CuRhZrSc in No. 216 / HSE06 hybrid DFT / lowest optical phonon at the zone centre (negative if imaginary): 74.45 cm⁻¹
GaIn2As2Sb in No. 164 / DFT (PBEsol) (remark: without LO-TO splitting) / highest zone-center phonon: 144 cm-1
Zr3S4Te2 in No. 156, -2% biaxial strain parallel to (0001) / r2SCAN+D3(BJ) / density of states within about 0.2 eV of the Fermi level: 0.244 states/eV per atom / energy relative to the unstrained cell: 9.014 meV/atom / mean in-plane stress, positive in tension: -2.917 GPa
CdCu4Ca in No. 216, keeping the CaCu4In lattice / HSE06 hybrid DFT (remark: without LO-TO splitting) / highest zone-center phonon: 229 cm-1
Cd2Ir3Zr2 in No. 166, +2.4% axial strain along [1-100] at fixed cross-section / r2SCAN meta-GGA / mean distance to the nearest neighbour: 2.731 Å / shortest distance from Ir to its first shell of neighbours: 2.664 Å / longest distance from Ir to its first shell of neighbours: 3.159 Å
CdSbO2F in No. 11, -0.5% biaxial strain parallel to (100) / r2SCAN+D3(BJ) / energy relative to the unstrained cell: 0.351 meV/atom / mean in-plane stress, positive in tension: -0.727 GPa
TiZr2S3Se3 in No. 156 / rVV10 / density: 4.439 g/cm³ / mean distance to the nearest neighbour: 2.587 Å / lattice constant a: 3.689 Å / lattice constant c: 17.88 Å / mean distance from the Zr site to its 6 nearest neighbours: 2.642 Å
ScIrSn in F-43m / DFT (PBEsol) (remark: without LO-TO splitting) / highest zone-center phonon: 220 cm-1
ZnCu2SiS2Te2 in No. 5, -1.5% biaxial strain parallel to (001) / HSE06 hybrid DFT / volume: 21.9 Å³/atom
La6N4SO in No. 12 / r2SCAN meta-GGA / volume: 19.5 Å³/atom
AlRbSbH in No. 156 / SevenNet-0+D3(BJ) (machine-learned potential) / bulk modulus: 28 GPa
GaNb4SiN2 in No. 187 / DFT (PBEsol) / bulk modulus: 206 GPa